r²SCAN predicts that a two-dimensional (2D) nanosheet of Ge4H (Cl substituted for the outermost H atoms) has a conduction band minimum below the vacuum level of 5.79 eV.